Relaxed structures from a DFT study of the reaction O-H* + InMe3 → O-InMe2* + CH4 (first ligand exchange) on amorphous HfO2 with 6.7 OH per nm²

They can include metastable forms, forms that only their symmetry keeps from distorting, and reference structures, such as a clean host or a free molecule. Many lattices were held, and may come from another functional. Learned potentials proposed many of the starting structures, and made any amorphous part.

A slab (3 C, 23 H, 28 Hf, 1 In and 63 O atoms), relaxed in r2SCAN+rVV10 with the first 49 atoms held:
118
Lattice="11.0452 0 0 -0.3012 10.8186 0 0 0 30" pbc="T T F"
H 3.936 6.808 6
O 4.147 7.473 6.655
H 0.503 1.544 7.021
H 2.618 3.776 7.005
O 1.034 0.885 7.479
O 1.971 3.436 7.627
H 6.892 8.544 7.691
O 1.544 9.102 7.87
O 9.528 8.735 8.066
Hf 3.057 7.979 8.209
H 4.377 10.627 8.22
O 2.018 6.307 8.3
O 4.565 9.685 8.312
O 6.901 8.257 8.61
Hf -0.088 9.996 8.559
O 10.165 4.413 8.75
Hf 2.333 1.742 8.914
O 4.261 1.958 8.916
Hf 1.026 4.792 8.981
H 6.879 6.044 8.958
O 9.872 0.572 9.287
O 6.962 5.309 9.578
O 7.571 2.533 9.751
Hf 8.725 8.243 9.782
O 1.72 0.124 9.932
Hf 5.617 9.168 10.042
O 1.548 3.061 10.13
Hf 8.717 4.309 10.109
O 3.958 7.954 10.117
Hf 5.618 2.347 10.356
O 9.403 6.454 10.389
O 10.53 9.066 10.431
O 5.564 0.263 10.567
Hf 8.797 1.012 10.78
O 7.66 9.826 10.836
O 0.983 5.385 10.872
O 5.046 4.194 10.951
O 6.887 7.56 10.973
O 9.74 2.813 11.216
Hf 6.206 5.764 11.69
O 1.466 8.172 11.661
Hf 0.733 10.249 11.7
Hf -0.152 6.857 11.828
Hf 0.517 3.438 11.92
O 7.726 4.499 11.956
O 4.279 2.079 12.061
O 6.846 1.814 12.203
Hf 3.387 7.977 12.179
O 5.192 9.052 12.168
O 9.974 0.173 12.258
O 4.175 6.125 12.348
O 0.998 1.493 12.354
Hf 5.166 0.302 12.632
O 10.291 5.042 12.605
O 2.786 10.185 12.561
Hf 7.387 8.704 12.743
Hf 4.036 3.954 12.815
O 9.425 8.099 12.804
O 2.064 4.007 13.151
O 6.746 6.911 13.466
O 6.703 10.47 13.483
Hf 7.485 3.156 13.583
O 5.811 4.333 13.586
O 0.448 9.919 13.733
O 0.413 6.841 13.942
Hf 10.785 1.07 13.993
O -0.046 3.169 14.228
O 8.863 1.755 14.26
O 3.015 8.121 14.257
O 4.473 0.08 14.532
Hf 10.235 5.143 14.593
O 3.884 2.803 14.797
O 8.287 4.741 14.771
Hf 10.153 8.623 14.757
O 7.95 8.784 14.839
Hf 2.258 10.101 14.754
H 5.795 4.931 14.89
O 6.54 1.911 15.026
Hf 7.891 0.174 15.146
O 1.561 1.239 15.076
Hf 1.893 3.322 15.104
O 3.189 5.238 15.116
Hf 7.454 6.734 15.377
Hf 1.922 6.849 15.385
O 9.615 10.544 15.391
O 9.495 6.849 15.609
O 5.882 5.384 15.82
O 0.737 5.009 15.946
O 0.998 8.661 15.86
Hf 4.84 1.462 15.962
O 6.48 0.037 16.682
O 3.094 10.81 16.688
H 8.517 3.777 16.949
Hf 4.231 4.869 16.865
O 6.756 7.629 17.012
H 9.778 2.538 17.098
O 2.725 3.337 17.085
H 6.037 9.968 17.051
O 2.912 6.558 17.22
H 2.753 0.132 17.393
O 5.298 3.039 17.362
H 6.255 3.166 17.425
C 9.315 3.4 17.594
H 6.19 7.156 17.642
H 2.14 3.441 17.861
H 3.02 7.038 18.046
H 0.078 7.638 17.988
In 10.834 4.902 18.144
H 9.451 7.274 18.426
H 8.881 3.043 18.535
O 4.915 5.72 18.552
C 10.491 6.993 18.604
H 5.527 5.251 19.127
H 1.447 2.932 19.514
C 1.259 4.011 19.552
H 2.212 4.542 19.642
H 10.736 7.171 19.655
H 0.729 4.177 20.498

A slab (3 C, 23 H, 28 Hf, 1 In and 63 O atoms), relaxed in r2SCAN+rVV10 with the first 49 atoms held:
118
Lattice="11.0452 0 0 -0.3012 10.8186 0 0 0 30" pbc="T T F"
H 3.936 6.808 6
O 4.147 7.473 6.655
H 0.503 1.544 7.021
H 2.618 3.776 7.005
O 1.034 0.885 7.479
O 1.971 3.436 7.627
H 6.892 8.544 7.691
O 1.544 9.102 7.87
O 9.528 8.735 8.066
Hf 3.057 7.979 8.209
H 4.377 10.627 8.22
O 2.018 6.307 8.3
O 4.565 9.685 8.312
O 6.901 8.257 8.61
Hf -0.088 9.996 8.559
O 10.165 4.413 8.75
Hf 2.333 1.742 8.914
O 4.261 1.958 8.916
Hf 1.026 4.792 8.981
H 6.879 6.044 8.958
O 9.872 0.572 9.287
O 6.962 5.309 9.578
O 7.571 2.533 9.751
Hf 8.725 8.243 9.782
O 1.72 0.124 9.932
Hf 5.617 9.168 10.042
O 1.548 3.061 10.13
Hf 8.717 4.309 10.109
O 3.958 7.954 10.117
Hf 5.618 2.347 10.356
O 9.403 6.454 10.389
O 10.53 9.066 10.431
O 5.564 0.263 10.567
Hf 8.797 1.012 10.78
O 7.66 9.826 10.836
O 0.983 5.385 10.872
O 5.046 4.194 10.951
O 6.887 7.56 10.973
O 9.74 2.813 11.216
Hf 6.206 5.764 11.69
O 1.466 8.172 11.661
Hf 0.733 10.249 11.7
Hf -0.152 6.857 11.828
Hf 0.517 3.438 11.92
O 7.726 4.499 11.956
O 4.279 2.079 12.061
O 6.846 1.814 12.203
Hf 3.387 7.977 12.179
O 5.192 9.052 12.168
O 9.972 0.174 12.257
O 4.18 6.127 12.344
O 0.994 1.493 12.354
Hf 5.157 0.3 12.627
O 10.286 5.039 12.602
O 2.783 10.191 12.553
Hf 7.381 8.7 12.745
Hf 4.039 3.961 12.818
O 9.414 8.097 12.799
O 2.068 3.995 13.141
O 6.747 6.898 13.473
O 6.701 10.471 13.478
Hf 7.484 3.152 13.584
O 5.815 4.322 13.594
O 0.442 9.913 13.728
O 0.393 6.853 13.931
Hf 10.786 1.071 13.99
O -0.042 3.172 14.249
O 3.017 8.132 14.241
O 8.864 1.749 14.257
O 4.474 0.061 14.531
Hf 10.227 5.147 14.588
O 3.898 2.785 14.814
O 8.294 4.707 14.826
Hf 10.142 8.612 14.751
O 7.939 8.777 14.841
Hf 2.247 10.103 14.756
H 5.787 4.892 14.959
Hf 7.897 0.16 15.139
O 1.571 1.219 15.068
O 6.557 1.908 15.051
Hf 1.922 3.3 15.114
O 3.189 5.243 15.074
Hf 7.423 6.709 15.388
Hf 1.927 6.854 15.353
O 9.617 10.535 15.387
O 9.468 6.846 15.624
O 0.716 5.068 15.935
O 5.869 5.34 15.877
O 0.987 8.652 15.855
Hf 4.858 1.429 15.96
O 6.493 0.007 16.684
O 3.092 10.804 16.695
H 9.532 2.963 16.92
Hf 4.136 4.829 16.878
O 6.698 7.644 16.997
H 6.052 9.926 17.026
O 2.551 3.506 17.093
H 10.801 1.741 17.166
O 2.935 6.616 17.165
H 2.767 0.143 17.41
O 5.176 2.979 17.42
H 6.121 3.137 17.538
C 10.302 2.606 17.613
H 6.129 7.164 17.617
In 0.697 4.177 18.014
H 3.05 7.084 17.996
H 9.819 2.284 18.538
O 4.789 5.66 18.603
H 2.791 2.036 19.078
H 5.334 5.159 19.216
H 0.784 6.607 19.186
H 1.353 0.999 19.305
C 1.094 5.623 19.543
C 2.206 1.466 19.802
H 2.165 5.634 19.755
H 2.83 0.698 20.257
H 0.544 5.387 20.455
H 1.841 2.135 20.584

A slab (3 C, 23 H, 28 Hf, 1 In and 63 O atoms), relaxed in r2SCAN+rVV10 with the first 49 atoms held:
118
Lattice="11.0452 0 0 -0.3012 10.8186 0 0 0 30" pbc="T T F"
H 3.936 6.808 6
O 4.147 7.473 6.655
H 0.503 1.544 7.021
H 2.618 3.776 7.005
O 1.034 0.885 7.479
O 1.971 3.436 7.627
H 6.892 8.544 7.691
O 1.544 9.102 7.87
O 9.528 8.735 8.066
Hf 3.057 7.979 8.209
H 4.377 10.627 8.22
O 2.018 6.307 8.3
O 4.565 9.685 8.312
O 6.901 8.257 8.61
Hf -0.088 9.996 8.559
O 10.165 4.413 8.75
Hf 2.333 1.742 8.914
O 4.261 1.958 8.916
Hf 1.026 4.792 8.981
H 6.879 6.044 8.958
O 9.872 0.572 9.287
O 6.962 5.309 9.578
O 7.571 2.533 9.751
Hf 8.725 8.243 9.782
O 1.72 0.124 9.932
Hf 5.617 9.168 10.042
O 1.548 3.061 10.13
Hf 8.717 4.309 10.109
O 3.958 7.954 10.117
Hf 5.618 2.347 10.356
O 9.403 6.454 10.389
O 10.53 9.066 10.431
O 5.564 0.263 10.567
Hf 8.797 1.012 10.78
O 7.66 9.826 10.836
O 0.983 5.385 10.872
O 5.046 4.194 10.951
O 6.887 7.56 10.973
O 9.74 2.813 11.216
Hf 6.206 5.764 11.69
O 1.466 8.172 11.661
Hf 0.733 10.249 11.7
Hf -0.152 6.857 11.828
Hf 0.517 3.438 11.92
O 7.726 4.499 11.956
O 4.279 2.079 12.061
O 6.846 1.814 12.203
Hf 3.387 7.977 12.179
O 5.192 9.052 12.168
O 9.963 0.165 12.26
O 0.985 1.476 12.338
O 4.173 6.113 12.326
O 2.798 10.177 12.548
Hf 5.153 0.299 12.63
O 10.292 5.036 12.585
Hf 4.025 4 12.775
O 9.406 8.098 12.805
Hf 7.378 8.685 12.751
O 2.082 3.888 13.153
O 6.753 6.874 13.456
O 6.691 10.453 13.494
Hf 7.48 3.131 13.6
O 5.788 4.27 13.588
O 0.453 9.91 13.73
O 0.399 6.866 13.903
Hf 10.793 1.062 13.985
O -0.069 3.154 14.215
O 3.026 8.123 14.242
O 8.861 1.73 14.262
O 4.429 0.18 14.521
Hf 10.251 5.15 14.57
Hf 10.168 8.602 14.75
O 8.291 4.715 14.807
H 5.73 4.991 14.834
Hf 2.259 10.095 14.759
O 7.914 8.737 14.877
O 3.207 5.219 14.986
Hf 7.904 0.144 15.142
O 1.575 1.228 15.064
O 6.565 1.876 15.078
O 3.906 2.885 15.212
Hf 1.867 3.33 15.151
Hf 7.483 6.648 15.373
Hf 1.932 6.805 15.364
O 9.614 10.515 15.381
O 9.511 6.834 15.614
O 0.766 5.043 15.807
O 5.822 5.432 15.758
O 0.994 8.625 15.848
Hf 4.913 1.377 16.075
O 3.164 10.679 16.688
O 6.243 10.794 16.742
Hf 4.189 4.729 16.772
H 6.053 9.938 17.15
O 2.409 3.577 17.21
O 2.943 6.463 17.16
O 6.99 7.258 17.247
O 5.071 2.88 17.548
H 2.725 10.527 17.532
H 1.751 4.073 17.715
H 7.643 7.694 17.802
H 3.097 7.03 17.933
H 5.884 6.148 18.105
H 5.635 3.047 18.309
O 5.178 5.517 18.385
H 4.379 8.635 18.488
H 2.706 8.588 19.101
C 3.759 8.424 19.367
H 1.703 5.388 19.711
H 2.832 4.039 19.982
H 4.011 9.169 20.129
In 4.224 6.42 20.243
C 2.533 5.033 20.33
H 6.776 6.911 21.128
H 2.16 4.922 21.351
C 5.938 6.366 21.572
H 6.256 5.337 21.754
H 5.711 6.827 22.536

A slab (3 C, 23 H, 28 Hf, 1 In and 63 O atoms), relaxed in r2SCAN+rVV10 with the first 49 atoms held:
118
Lattice="11.0452 0 0 -0.3012 10.8186 0 0 0 30" pbc="T T F"
H 3.936 6.808 6
O 4.147 7.473 6.655
H 0.503 1.544 7.021
H 2.618 3.776 7.005
O 1.034 0.885 7.479
O 1.971 3.436 7.627
H 6.892 8.544 7.691
O 1.544 9.102 7.87
O 9.528 8.735 8.066
Hf 3.057 7.979 8.209
H 4.377 10.627 8.22
O 2.018 6.307 8.3
O 4.565 9.685 8.312
O 6.901 8.257 8.61
Hf -0.088 9.996 8.559
O 10.165 4.413 8.75
Hf 2.333 1.742 8.914
O 4.261 1.958 8.916
Hf 1.026 4.792 8.981
H 6.879 6.044 8.958
O 9.872 0.572 9.287
O 6.962 5.309 9.578
O 7.571 2.533 9.751
Hf 8.725 8.243 9.782
O 1.72 0.124 9.932
Hf 5.617 9.168 10.042
O 1.548 3.061 10.13
Hf 8.717 4.309 10.109
O 3.958 7.954 10.117
Hf 5.618 2.347 10.356
O 9.403 6.454 10.389
O 10.53 9.066 10.431
O 5.564 0.263 10.567
Hf 8.797 1.012 10.78
O 7.66 9.826 10.836
O 0.983 5.385 10.872
O 5.046 4.194 10.951
O 6.887 7.56 10.973
O 9.74 2.813 11.216
Hf 6.206 5.764 11.69
O 1.466 8.172 11.661
Hf 0.733 10.249 11.7
Hf -0.152 6.857 11.828
Hf 0.517 3.438 11.92
O 7.726 4.499 11.956
O 4.279 2.079 12.061
O 6.846 1.814 12.203
Hf 3.387 7.977 12.179
O 5.192 9.052 12.168
O 9.963 0.165 12.255
O 0.984 1.477 12.333
O 4.175 6.113 12.325
Hf 5.158 0.3 12.633
O 10.295 5.037 12.587
O 2.798 10.177 12.551
Hf 7.385 8.694 12.746
Hf 4.024 4.005 12.764
O 9.406 8.096 12.802
O 2.086 3.874 13.156
O 6.746 6.876 13.46
O 6.697 10.457 13.487
Hf 7.482 3.125 13.604
O 5.779 4.253 13.594
O 0.451 9.906 13.727
O 0.393 6.866 13.912
Hf 10.793 1.064 13.982
O -0.069 3.157 14.219
O 3.026 8.112 14.24
O 8.861 1.731 14.261
O 4.44 0.15 14.53
Hf 10.238 5.151 14.575
O 8.28 4.714 14.793
Hf 10.162 8.6 14.761
Hf 2.254 10.087 14.753
H 5.767 4.914 14.87
O 7.92 8.746 14.862
O 3.201 5.202 14.996
Hf 7.91 0.137 15.144
O 1.576 1.228 15.06
O 6.561 1.864 15.076
Hf 1.864 3.331 15.157
O 3.905 2.871 15.277
Hf 7.449 6.663 15.356
Hf 1.932 6.801 15.37
O 9.62 10.521 15.361
O 9.476 6.833 15.609
O 0.757 5.047 15.815
O 5.856 5.36 15.792
O 1 8.622 15.844
Hf 4.923 1.342 16.082
O 3.12 10.692 16.7
O 6.25 10.759 16.736
Hf 4.193 4.684 16.782
O 6.747 7.501 17.097
H 6.14 9.875 17.121
O 2.376 3.585 17.232
O 2.962 6.462 17.155
H 6.022 6.987 17.512
H 2.524 10.729 17.455
O 5.084 2.843 17.578
H 1.698 4.125 17.658
H 10.35 8.754 17.815
H 9.156 5.255 17.894
H 3.163 6.915 17.979
H 9.074 9.973 18.011
H 5.616 2.885 18.376
O 4.965 5.589 18.418
C 9.556 9.109 18.478
C 8.696 5.457 18.868
H 7.86 4.759 18.995
H 5.707 5.303 18.957
In 8.101 7.571 19.002
H 10.035 9.47 19.394
H 9.438 5.214 19.635
H 5.951 9.031 19.902
C 6.462 8.159 20.322
H 5.725 7.362 20.445
H 6.833 8.44 21.311

A slab (3 C, 23 H, 28 Hf, 1 In and 63 O atoms), relaxed in r2SCAN+rVV10 with the first 49 atoms held:
118
Lattice="11.0452 0 0 -0.3012 10.8186 0 0 0 30" pbc="T T F"
H 3.936 6.808 6
O 4.147 7.473 6.655
H 0.503 1.544 7.021
H 2.618 3.776 7.005
O 1.034 0.885 7.479
O 1.971 3.436 7.627
H 6.892 8.544 7.691
O 1.544 9.102 7.87
O 9.528 8.735 8.066
Hf 3.057 7.979 8.209
H 4.377 10.627 8.22
O 2.018 6.307 8.3
O 4.565 9.685 8.312
O 6.901 8.257 8.61
Hf -0.088 9.996 8.559
O 10.165 4.413 8.75
Hf 2.333 1.742 8.914
O 4.261 1.958 8.916
Hf 1.026 4.792 8.981
H 6.879 6.044 8.958
O 9.872 0.572 9.287
O 6.962 5.309 9.578
O 7.571 2.533 9.751
Hf 8.725 8.243 9.782
O 1.72 0.124 9.932
Hf 5.617 9.168 10.042
O 1.548 3.061 10.13
Hf 8.717 4.309 10.109
O 3.958 7.954 10.117
Hf 5.618 2.347 10.356
O 9.403 6.454 10.389
O 10.53 9.066 10.431
O 5.564 0.263 10.567
Hf 8.797 1.012 10.78
O 7.66 9.826 10.836
O 0.983 5.385 10.872
O 5.046 4.194 10.951
O 6.887 7.56 10.973
O 9.74 2.813 11.216
Hf 6.206 5.764 11.69
O 1.466 8.172 11.661
Hf 0.733 10.249 11.7
Hf -0.152 6.857 11.828
Hf 0.517 3.438 11.92
O 7.726 4.499 11.956
O 4.279 2.079 12.061
O 6.846 1.814 12.203
Hf 3.387 7.977 12.179
O 5.192 9.052 12.168
O 9.964 0.163 12.259
O 0.985 1.478 12.338
O 4.174 6.111 12.33
O 2.797 10.173 12.549
Hf 5.159 0.3 12.632
O 10.3 5.036 12.594
Hf 7.382 8.696 12.743
Hf 4.028 4.002 12.765
O 9.41 8.094 12.784
O 2.09 3.88 13.162
O 6.738 6.884 13.471
O 6.691 10.46 13.483
Hf 7.48 3.128 13.611
O 5.772 4.254 13.616
O 0.454 9.906 13.728
O 0.392 6.869 13.91
Hf 10.793 1.063 13.987
O -0.067 3.155 14.225
O 3.024 8.109 14.238
O 8.864 1.729 14.254
O 4.428 0.16 14.525
Hf 10.223 5.151 14.581
Hf 10.157 8.598 14.741
O 8.272 4.712 14.772
O 7.949 8.766 14.826
Hf 2.255 10.087 14.753
H 5.789 4.888 14.927
O 3.205 5.192 15.027
Hf 7.918 0.132 15.137
O 1.576 1.224 15.068
O 6.569 1.865 15.09
Hf 1.86 3.323 15.158
O 3.902 2.863 15.303
Hf 7.429 6.691 15.38
Hf 1.924 6.801 15.356
O 9.633 10.521 15.387
O 9.468 6.844 15.598
O 0.756 5.053 15.811
O 5.869 5.328 15.856
O 1.002 8.612 15.855
Hf 4.942 1.316 16.096
O 3.12 10.674 16.702
O 6.24 10.69 16.692
Hf 4.182 4.639 16.781
O 6.644 7.702 16.933
H 6.16 9.757 16.979
O 2.34 3.598 17.246
O 2.979 6.461 17.166
H 7.992 4.292 17.302
H 2.515 10.744 17.448
O 5.042 2.802 17.581
H 1.654 4.173 17.61
H 6.155 7.175 17.578
H 3.032 7.051 17.922
H 8.688 5.808 17.954
C 8.388 4.784 18.196
H 5.436 2.823 18.467
H 9.29 4.241 18.5
O 4.993 5.33 18.575
H 4.553 5.949 19.163
H 6.638 1.894 19.813
In 6.889 4.733 19.779
C 6.27 2.717 20.436
H 5.186 2.617 20.554
H 6.554 7.337 20.625
C 6.611 6.388 21.167
H 6.702 2.566 21.43
H 5.699 6.266 21.759
H 7.448 6.463 21.866

A slab (3 C, 23 H, 28 Hf, 1 In and 63 O atoms), relaxed in r2SCAN+rVV10 with the first 49 atoms held:
118
Lattice="11.0452 0 0 -0.3012 10.8186 0 0 0 30" pbc="T T F"
H 3.936 6.808 6
O 4.146 7.474 6.655
H 0.503 1.544 7.021
H 2.618 3.776 7.006
O 1.034 0.885 7.479
O 1.971 3.436 7.627
H 6.892 8.544 7.691
O 1.544 9.102 7.87
O 9.528 8.735 8.066
Hf 3.057 7.979 8.209
H 4.377 10.627 8.22
O 2.018 6.307 8.3
O 4.565 9.685 8.312
O 6.901 8.256 8.61
Hf -0.088 9.996 8.558
O 10.165 4.413 8.75
Hf 2.333 1.742 8.914
O 4.261 1.958 8.916
Hf 1.026 4.792 8.981
H 6.879 6.044 8.958
O 9.872 0.572 9.287
O 6.962 5.309 9.578
O 7.57 2.533 9.751
Hf 8.725 8.243 9.782
O 1.72 0.124 9.932
Hf 5.617 9.168 10.042
O 1.548 3.061 10.13
Hf 8.717 4.309 10.109
O 3.958 7.954 10.117
Hf 5.618 2.347 10.356
O 9.403 6.454 10.39
O 10.53 9.066 10.431
O 5.564 0.263 10.567
Hf 8.797 1.012 10.78
O 7.66 9.826 10.836
O 0.983 5.385 10.872
O 5.046 4.194 10.951
O 6.887 7.56 10.973
O 9.74 2.813 11.216
Hf 6.206 5.764 11.69
O 1.466 8.172 11.661
Hf 0.732 10.249 11.7
Hf -0.152 6.857 11.828
Hf 0.517 3.438 11.92
O 7.726 4.499 11.956
O 4.279 2.08 12.061
O 6.846 1.814 12.203
Hf 3.387 7.977 12.179
O 5.192 9.052 12.168
O 9.96 0.168 12.259
O 0.983 1.477 12.335
O 4.172 6.113 12.323
Hf 5.163 0.302 12.637
O 10.293 5.037 12.584
O 2.795 10.179 12.554
Hf 4.022 4.005 12.762
O 9.405 8.095 12.811
Hf 7.382 8.687 12.752
O 2.084 3.877 13.155
O 6.745 6.873 13.459
O 6.699 10.452 13.493
Hf 7.479 3.125 13.601
O 5.78 4.261 13.582
O 0.447 9.907 13.728
O 0.398 6.863 13.909
Hf 10.791 1.064 13.983
O -0.07 3.156 14.217
O 3.026 8.113 14.24
O 8.859 1.732 14.275
O 4.442 0.141 14.533
Hf 10.244 5.15 14.571
O 8.285 4.71 14.801
H 5.75 4.929 14.849
Hf 10.165 8.6 14.768
Hf 2.253 10.088 14.754
O 7.912 8.737 14.883
O 6.537 1.864 15.033
O 3.197 5.206 14.994
O 1.574 1.229 15.061
Hf 7.907 0.14 15.15
Hf 1.864 3.333 15.156
O 3.904 2.882 15.27
Hf 7.467 6.65 15.365
Hf 1.933 6.804 15.368
O 9.616 10.52 15.367
O 9.493 6.827 15.611
O 0.757 5.045 15.816
O 5.844 5.366 15.775
O 1 8.625 15.842
Hf 4.918 1.351 16.076
O 3.125 10.697 16.699
O 6.586 0.049 16.773
Hf 4.195 4.69 16.779
O 2.377 3.59 17.231
O 2.963 6.465 17.154
O 6.856 7.319 17.188
H 6.205 10.127 17.394
H 2.545 10.722 17.467
O 5.077 2.85 17.573
H 1.702 4.141 17.646
H 6.121 6.786 17.57
H 9.526 9.786 17.809
H 3.171 6.924 17.973
H 10.217 8.171 18.052
H 5.587 2.872 18.386
O 4.979 5.591 18.415
C 9.611 8.955 18.514
H 5.13 9.239 18.877
H 5.648 5.292 19.038
In 7.692 8.143 19.148
H 10.161 9.325 19.386
H 7.85 5.411 19.49
H 6.181 10.517 19.54
C 5.959 9.445 19.566
C 7.689 6.223 20.209
H 5.591 9.211 20.569
H 6.745 6.054 20.738
H 8.494 6.16 20.947

A slab (2 C, 19 H, 28 Hf, 1 In and 63 O atoms), relaxed in r2SCAN+rVV10 with the first 49 atoms held:
113
Lattice="11.0452 0 0 -0.3012 10.8186 0 0 0 30" pbc="T T F"
H 3.936 6.808 6
O 4.147 7.473 6.655
H 0.503 1.544 7.021
H 2.618 3.776 7.005
O 1.034 0.885 7.479
O 1.971 3.436 7.627
H 6.892 8.544 7.691
O 1.544 9.102 7.87
O 9.528 8.735 8.066
Hf 3.057 7.979 8.209
H 4.377 10.627 8.22
O 2.018 6.307 8.3
O 4.565 9.685 8.312
O 6.901 8.257 8.61
Hf -0.088 9.996 8.559
O 10.165 4.413 8.75
Hf 2.333 1.742 8.914
O 4.261 1.958 8.916
Hf 1.026 4.792 8.981
H 6.879 6.044 8.958
O 9.872 0.572 9.287
O 6.962 5.309 9.578
O 7.571 2.533 9.751
Hf 8.725 8.243 9.782
O 1.72 0.124 9.932
Hf 5.617 9.168 10.042
O 1.548 3.061 10.13
Hf 8.717 4.309 10.109
O 3.958 7.954 10.117
Hf 5.618 2.347 10.356
O 9.403 6.454 10.389
O 10.53 9.066 10.431
O 5.564 0.263 10.567
Hf 8.797 1.012 10.78
O 7.66 9.826 10.836
O 0.983 5.385 10.872
O 5.046 4.194 10.951
O 6.887 7.56 10.973
O 9.74 2.813 11.216
Hf 6.206 5.764 11.69
O 1.466 8.172 11.661
Hf 0.733 10.249 11.7
Hf -0.152 6.857 11.828
Hf 0.517 3.438 11.92
O 7.726 4.499 11.956
O 4.279 2.079 12.061
O 6.846 1.814 12.203
Hf 3.387 7.977 12.179
O 5.192 9.052 12.168
O 9.949 0.154 12.265
O 0.972 1.466 12.333
O 4.18 6.113 12.324
Hf 5.156 0.303 12.629
O 10.297 5.033 12.589
O 2.797 10.173 12.552
Hf 7.385 8.698 12.739
Hf 4.031 4.017 12.783
O 9.408 8.088 12.787
O 2.093 3.821 13.141
O 6.739 6.884 13.464
O 6.689 10.458 13.486
Hf 7.492 3.129 13.605
O 5.787 4.246 13.631
O 0.455 9.902 13.726
O 0.387 6.868 13.913
Hf 10.786 1.052 13.983
O -0.077 3.152 14.213
O 3.043 8.114 14.242
O 8.862 1.723 14.265
O 4.436 0.157 14.528
Hf 10.244 5.163 14.576
Hf 10.177 8.584 14.744
Hf 2.258 10.07 14.748
O 8.291 4.709 14.799
O 7.952 8.76 14.826
H 5.837 4.875 14.94
O 3.228 5.163 14.899
Hf 7.919 0.123 15.138
O 1.564 1.217 15.066
O 6.575 1.866 15.098
Hf 1.848 3.297 15.134
O 3.894 2.854 15.296
Hf 7.442 6.704 15.368
Hf 1.984 6.785 15.396
O 9.634 10.512 15.389
O 9.476 6.838 15.628
O 0.777 5.034 15.805
O 1.012 8.609 15.846
O 5.898 5.334 15.865
Hf 4.938 1.325 16.085
Hf 4.151 4.678 16.7
O 3.111 10.697 16.698
O 6.255 10.71 16.715
O 6.694 7.679 16.961
H 6.176 9.785 17.023
O 3.027 6.436 17.091
O 2.373 3.561 17.219
H 2.506 10.75 17.444
O 5.131 2.854 17.57
H 1.704 4.123 17.631
H 6.13 7.186 17.57
H 5.969 2.973 18.026
H 4.305 9.288 18.379
O 4.782 5.418 18.61
In 3.25 6.94 19.152
H 5.178 4.825 19.253
C 4.347 8.775 19.342
H 0.748 5.979 19.559
H 5.39 8.557 19.583
H 1.931 4.748 20.052
C 1.681 5.811 20.103
H 3.933 9.425 20.114
H 1.526 6.084 21.148

A slab (2 C, 19 H, 28 Hf, 1 In and 63 O atoms), relaxed in r2SCAN+rVV10 with the first 49 atoms held:
113
Lattice="11.0452 0 0 -0.3012 10.8186 0 0 0 30" pbc="T T F"
H 3.936 6.808 6
O 4.147 7.473 6.655
H 0.503 1.544 7.021
H 2.618 3.776 7.005
O 1.034 0.885 7.479
O 1.971 3.436 7.627
H 6.892 8.544 7.691
O 1.544 9.102 7.87
O 9.528 8.735 8.066
Hf 3.057 7.979 8.209
H 4.377 10.627 8.22
O 2.018 6.307 8.3
O 4.565 9.685 8.312
O 6.901 8.257 8.61
Hf -0.088 9.996 8.559
O 10.165 4.413 8.75
Hf 2.333 1.742 8.914
O 4.261 1.958 8.916
Hf 1.026 4.792 8.981
H 6.879 6.044 8.958
O 9.872 0.572 9.287
O 6.962 5.309 9.578
O 7.571 2.533 9.751
Hf 8.725 8.243 9.782
O 1.72 0.124 9.932
Hf 5.617 9.168 10.042
O 1.548 3.061 10.13
Hf 8.717 4.309 10.109
O 3.958 7.954 10.117
Hf 5.618 2.347 10.356
O 9.403 6.454 10.389
O 10.53 9.066 10.431
O 5.564 0.263 10.567
Hf 8.797 1.012 10.78
O 7.66 9.826 10.836
O 0.983 5.385 10.872
O 5.046 4.194 10.951
O 6.887 7.56 10.973
O 9.74 2.813 11.216
Hf 6.206 5.764 11.69
O 1.466 8.172 11.661
Hf 0.733 10.249 11.7
Hf -0.152 6.857 11.828
Hf 0.517 3.438 11.92
O 7.726 4.499 11.956
O 4.279 2.079 12.061
O 6.846 1.814 12.203
Hf 3.387 7.977 12.179
O 5.192 9.052 12.168
O 9.95 0.153 12.265
O 0.973 1.466 12.333
O 4.18 6.113 12.323
Hf 5.155 0.302 12.629
O 10.297 5.033 12.588
O 2.798 10.173 12.551
Hf 7.385 8.698 12.739
Hf 4.03 4.017 12.782
O 9.408 8.088 12.787
O 2.093 3.82 13.141
O 6.739 6.884 13.465
O 6.688 10.458 13.486
Hf 7.492 3.128 13.605
O 5.785 4.245 13.631
O 0.454 9.902 13.726
O 0.387 6.868 13.913
Hf 10.786 1.052 13.982
O -0.077 3.151 14.214
O 3.043 8.114 14.242
O 8.862 1.722 14.264
O 4.435 0.158 14.528
Hf 10.242 5.163 14.575
Hf 10.176 8.584 14.744
Hf 2.258 10.07 14.748
O 8.29 4.709 14.799
O 7.951 8.76 14.826
H 5.835 4.875 14.939
O 3.227 5.162 14.899
Hf 7.919 0.123 15.138
O 1.564 1.217 15.065
O 6.575 1.865 15.099
Hf 1.848 3.297 15.134
O 3.893 2.854 15.302
Hf 7.44 6.704 15.368
Hf 1.983 6.785 15.395
O 9.634 10.511 15.389
O 9.475 6.837 15.628
O 0.776 5.035 15.804
O 1.011 8.608 15.846
O 5.896 5.334 15.864
Hf 4.939 1.324 16.087
Hf 4.15 4.677 16.701
O 3.112 10.695 16.699
O 6.254 10.707 16.715
O 6.691 7.678 16.963
H 6.175 9.781 17.02
O 3.021 6.432 17.092
O 2.367 3.567 17.22
H 2.507 10.748 17.445
O 5.122 2.851 17.575
H 1.696 4.136 17.618
H 6.127 7.184 17.57
H 5.945 2.964 18.058
H 4.258 9.291 18.402
O 4.793 5.425 18.604
H 5.192 4.837 19.25
In 3.236 6.921 19.157
C 4.301 8.772 19.362
H 0.756 5.912 19.599
H 5.346 8.565 19.606
H 1.972 4.676 19.986
C 1.709 5.73 20.103
H 3.876 9.41 20.138
H 1.586 5.948 21.164
